Computed values

Formula	Space group	System	Theory	Remark	Result
alpha-aluminum oxide	R3̄c, #167	point defect Hg_Al, charge +1, spin 1, about C3 symmetry, nucleus: Al with 6 O at 1.83 to 2.03 Å, 2.82 Å from the atom with the most spin	HSE	the isotropic part lacks core polarization	a_iso(²⁷Al) -5.56 MHz; ²⁷Al dipolar hyperfine coupling b (A∥ = a_iso + 2b) 0.23 MHz
ZB gallium arsenide	-	point defect Pᵢ, [defect] = 1×10²⁰ cm⁻³, q = -1, ignoring scattering from mobile carriers	HSE06 (partly with r²SCAN force constants) + T-matrix and Boltzmann transport	the same calculation in r2SCAN missed its lab check on dopants that give free carriers; the defect's scattering is probably a little low; from a small supercell, whose images affect the defect strongly	reduction in lattice thermal conductivity at 300 K 56 %; thermal resistivity increment ΔW (300 K) 28 m K/kW
SrF₂(111)	-	top Sr atom (originally bonded to 7 F) carrying 1 NH3, A = 1.29 nm² per surface cell	r²SCAN+rVV10	-	net Bader charge on the Sr atom 1.71 e; overall QTAIM (Bader) charge of the ligands 0.03 e; outward displacement of the Sr atom 0.08 Å; length of the shortest bond between Sr and a surface atom 2.51 Å; number of surface bonds retained by the Sr atom 7
fluorinated monoclinic HfO₂(1̄11) surface with 18.3 F atoms per nm²	-	one impact of a neutral 25 eV He atom, normal incidence aimed 1.14 Å from F and 1.30 Å from Hf, these being 1.0 Å above and 0.5 Å below the top respectively, slab at 0 K	r²SCAN	not checked against measurements; the slab is thin for this impact; one trajectory, not a mean	long-term energy change, relaxed He-bearing slab and sputtered species at rest, relative to the intact slab plus the free He projectile 1.79 eV
amorphous ZrO2 on amorphous SiO2	-	Zr atom (bonded to 1 H at 1.81 Å and 5 O at 2.06 to 2.31 Å; bonded to the added H; 1.0 Å into the amorphous ZrO2 from the interface) at interstitial H (charge -1; 0.4 Å into the amorphous SiO2 from the interface) in a stack	HSE06 ΔSCF	atoms' shifts narrowly missed their lab check; one small model of the interface; includes a wider rearrangement of the stack	ΔEB(Zr 3d) relative to the same atom in the defect-free system -0.59 eV
monoclinic ZrO2	P21/c	Au on Zr's site, charge -2, spin 1/2, about C1 symmetry	DD-PBE0 on HSE06 geometries	-	total spin population on the Au atoms 0.54 electrons; total spin population on the O atoms 0.43 electrons; total spin population on the Zr atoms 0.03 electrons
a-SiO₂ (4.1 OH/nm²)	-	C atom (in a molecule with no bond to the surface; bonded to O and Co; one of 6 alike) of intact adsorbed dicobalt hexacarbonyl tert-butylacetylene, areal coverage of 0.69 per square nanometer	HSE06 ΔSCF on r²SCAN+rVV10 geometries	not checked against measurements; one small patch, and a learned potential made the glass; the surface is metastable, as it has a lower form; less sure, as electrons probably drifted into a level that the hole pulls down	core-level C 1s binding-energy shift (relative to C bonded to O and Co in gaseous CCTBA, a mean over 6 such atoms) -0.55 eV
amorphous indium zinc oxide with an atomic In:Zn ratio of 1:2	-	Zn atom (with a share of the trapped electrons; neighbours O at 1.96, 2.02 and 2.06 Å; nearest metal Zn at 2.46 Å; 1.78 Å from the defect) at an O vacancy holding one H (charge -1; as H on metal; the missing O was bonded to 5 Zn; nearest metals Zn at 1.8 Å, Zn at 1.9 Å, Zn at 2.1 Å, Zn at 2.2 Å and Zn at 2.3 Å)	r²SCAN ΔSCF	not checked against measurements; a learned potential made the glass; it may ionize in a larger cell; metals trap two of the electrons, and in HSE06 such forms are almost never as stable as charge +1; without the cell's charged background, about 0.2 eV higher per unit of positive charge	Zn 2p core-level binding energy shift relative to the Zn average in the defect-free film -0.17 eV
amorphous gallium zinc oxide with an atomic Ga:Zn ratio of 2:1	-	O atom (bonded to 3 Ga; 3.29 Å from the defect) at an O vacancy (charge +2; the missing O was bonded to 2 Ga and 1 Zn; nearest metals Ga at 1.9 Å, Ga at 2.1 Å, Zn at 2.5 Å, Ga at 3.4 Å and Ga at 3.5 Å)	LAK on r²SCAN geometries	such values missed their lab check; a learned potential made the glass	oxygen-17 quadrupolar coupling C_Q 4.65 MHz
Ta(CH₃O)₃(OH)₂ + H₂O → Ta(CH₃O)₂(OH)₃ + CH₃OH (gas-phase protonolysis)	-	-	PBE0-D3(BJ)//ωB97X-D3(BJ)	the same calculation in ωB97M-V missed its lab check on activation energies; the saddle lies below the separated products	ΔH‡ (298 K, singlet path, vs. separated reactants) -15.0 kJ/mol
amorphous In-Ga oxide (In:Ga = 3:1)	-	Ga atom (bonded to 4 O; 3.59 Å from the defect) at an O vacancy (charge 0; the missing O was bonded to 2 In and 1 Ga; nearest metals In at 1.9 Å, In at 2.1 Å, Ga at 2.1 Å, In at 3.4 Å and In at 3.5 Å)	r²SCAN	not checked against measurements; a learned potential made the glass; it may ionize in a larger cell; with the core hole its sign may differ	initial-state Ga 1s core-level binding energy shift relative to the Ga average in the defect-free film -0.07 eV; initial-state Ga 1s core-level binding energy shift relative to the same atom in the defect-free structure -0.01 eV
zircon-type hafnium silicate	-	point defect Sr_Hf	r²SCAN	-	QTAIM charge of the Sr atom with the defect in the 0 charge state 1.61 e; QTAIM charge of the Sr atom with the defect in the -2 charge state 1.61 e
4H-silicon carbide	P6₃mc, #186	vanadium dopant on a Si site complexed with a Si-on-C antisite defect, 4H polytype, charge 0, spin 1/2, on the quasi-cubic site of C and the quasi-cubic site of Si, about C1 symmetry, nucleus: Si with 3 C at 1.88 to 1.89 Å and 1 Si at 2.19 Å, 3.77 Å from the atom with the most spin	HSE	the isotropic part lacks core polarization	isotropic hyperfine constant a(²⁹Si) -15.7 MHz; ²⁹Si dipolar hyperfine coupling T (A∥ = a_iso + 2T) -1.50 MHz
the reaction Rh(hfac)(CO)2* → Rh(CF3C(O)CC(CF3)O)(CO)2* + H* on Rh(111) precovered with 23.5 B per nm²	-	1.57 nm² cell, hfac: hexafluoroacetylacetonate	harmonic transition-state theory on optB88-vdW//rev-vdW-DF2	the same calculation in rev-vdW-DF2 missed its lab check on clean surfaces' barriers; the layer has a lower arrangement that the search missed; the barrier may be too high, as the path starts above the reactants' lowest state; the surface itself rearranges; the layer rearranges into a higher form than its reference, and a lower one may exist; the search may have missed a lower arrangement of the layer; only an estimate, as no saddle converged; may be too fast, as any rise to the separated fragments isn't counted	log10 of the reactive sticking probability at 300 °C 0.0
aqueous cleavage of the Ge-O bond of Ge(GeH3)2(OH)-OGeH3 (a cluster model of germanium's native oxide) by H2O2 (keeping its O-O bond)	-	3 added explicit waters, c(etchant) = 1 mol/L, along the associative path	ωB97M-V/C-PCM//B3LYP-D4	this method missed its lab check; in ωB97M-V/SMD it lies below a neighboring minimum, so is no barrier from that side	relative Gibbs free energy of TS1 (Ge-O bond forming and 2 H transfers, 25 °C, separated reactants set to zero) 91.8 kJ/mol; relative Gibbs energy of TS2 (hydrogen transfer, 25 °C, separated reactants as zero) 88.4 kJ/mol
hydroxylated (0001) slab of hexagonal La₂O₃ (OH coverage: 10.0 nm⁻²)	-	Al atom (in CH4AlO; bonded to O and C, and to 2 O of the surface) of the adsorbed product of the step O-AlMe2* + H2O → O-AlMe(OH)* + CH4 (earlier: AlMe3 monomer binds at O-H and loses Me as CH4), areal coverage of 0.83 per square nanometer	r²SCAN on r²SCAN+rVV10 geometries	one of several forms of this termination; the surface is metastable, as it has a lower form; the product may have lower forms; a little less sure, as it converged slowly	net Bader charge of the core-ionized aluminum atom, core-hole charge included 2.74 e; Bader electrons gained by the adsorbate upon core-hole creation (overestimates the charge transfer) 0.31